Calculated properties

1. α-alumina, Ca incorporated on the Al sublattice, charge +1, spin 1, about C1 symmetry, nucleus: Ca with 6 O at 2.08 to 2.29 Å, part of the defect, 4.08 Å from the atom with the most spin: HSE06 (remark: the isotropic part lacks core polarization) principal ⁴³Ca hyperfine coupling smallest in magnitude -8.19 MHz, middle principal ⁴³Ca hyperfine interaction constant by absolute value -11.8 MHz, Ca-43 hyperfine principal value with the largest modulus -15.0 MHz